When tetragonal In3CuCl4 (I-42m) is calculated with PET-OMat-S (machine-learned potential), the heat of formation is -0.8 eV atom⁻¹.
When tetragonal BaMgGaSn2 (I-4m2) is calculated with HSE06, the heat of formation is -0.4 eV atom⁻¹.
We ran r²SCAN on orthorhombic Ga4N2AsSb (Pmm2) and found that its heat of formation is -0.1 eV atom⁻¹.
We ran AM05 on trigonal BaMgHg2Al2 (P-3m1) and found that its heat of formation is -0.3 eV atom⁻¹.
We ran HSE06 on monoclinic Ba4Hg2BiAsSb2 (Pm) and found that its heat of formation is -0.9 eV atom⁻¹.
When cubic CrCu3 (Pm-3m) is calculated with SevenNet-l3i5 (machine-learned potential) (remark: not the ground state), the heat of formation is 0.2 eV atom⁻¹.
We ran r²SCAN on tetragonal LiAu5Al (P4/mmm) and found that its heat of formation is -0.3 eV atom⁻¹.
When tetragonal Zr4PdAg (P4/mmm) is calculated with PET-OMat-S (machine-learned potential), the heat of formation is -0.3 eV atom⁻¹.
We ran r²SCAN on rhombohedral Cd3ZnS3Se (R3m) and found that its heat of formation is -0.8 eV atom⁻¹.
We ran r²SCAN on tetragonal In4GaAl3As8 (I-4m2) and found that its heat of formation is -0.5 eV atom⁻¹.
When tetragonal TaNbMo3 (I4mm) is calculated with LAK, the heat of formation is -0.2 eV atom⁻¹.
We ran rSCAN on fergusonite LaNbO4 (C2/c) (remark: doubtful: it includes the strain energy of another functional's geometry) and found that its heat of formation is -3.5 eV atom⁻¹.
When Ba2Bi2O2Se3 (C2/m) is calculated with HSE06, the heat of formation is -1.6 eV atom⁻¹.
When orthorhombic NbMo2Ir (Ama2) is calculated with vdW-DF-cx (remark: doubtful: it includes the strain energy of another functional's geometry), the heat of formation is -0.2 eV atom⁻¹.
We ran r²SCAN on monoclinic BaCd3Sn2O8 (Pm) and found that its heat of formation is -1.7 eV atom⁻¹.
We ran LDA on monoclinic Rb2NaRhI4Br2 (C2/m) and found that its heat of formation is -1.3 eV atom⁻¹.